DFT results

Calculations on a C atom (in C2H5S; bonded to 2 H, C and S) of reacted EtSH (split into C2H5S (on Si) and H (on O)) on dehydrated a-SiO$_2$ surface carrying free OH groups (1.4 per nm²) alongside strained, exposed Si atoms (adsorbate coverage of 0.69 per nm²) with r2SCAN+rVV10 (remark: one small patch, and a learned potential made the glass; the surface is metastable, as it has a lower form; other products may be lower) yield a length of the C–H bond of 1.09 Å, a carbon–carbon bond length of 1.51 Å, a length of the C–S bond of 1.86 Å and a height z (z = 0 at the top heavy atom of the adsorbate-free surface) of -0.5 Å.